Task: estimate the ωB97X-D3(BJ) result for gaseous Hf(Si(OH)3)(CH3)Cp2.
Answer: molecular dipole moment 1.54 D

Q: What does rev-vdW-DF2 give for gaseous InC9H22NO2, the monomer of In2(C7H16NO2)2(Me)4 (C7H16NO2 has SMILES COCCNCC(C)(C)[O-]) (from the P-1 crystal, 2 f.u. per primitive cell, hypothetical, assumed isostructural with the Al analogue)?
A: The molecular dipole moment is 4.87 D.

Q: What does ωB97X-D3(BJ) give for gaseous Ga(CH3)(NH2)2?
A: The molecular dipole moment is 0.11 D.

Q: What does ωB97X-D3(BJ) give for gaseous Ti(NH2)3I?
A: The molecular dipole moment is 3.48 D.

Q: What does ωB97X-D3(BJ) give for gaseous Sc(OH)2Cl?
A: The molecular dipole moment is 3.71 D.

Q: What does ωB97X-D3(BJ) give for gaseous Rh(N(CH3)2)(C2H4)2?
A: The molecular dipole moment is 0.78 D.

Q: What does ωB97X-D3(BJ) give for gaseous Rh(CH3C(O)O)F5?
A: The molecular dipole moment is 7.93 D.

Task: estimate the ωB97M-V without VV10//ωB97X-D3(BJ) result for gaseous GaCp3 (name: tris(cyclopentadienyl)gallium).
Answer: molecular dipole moment 0.01 D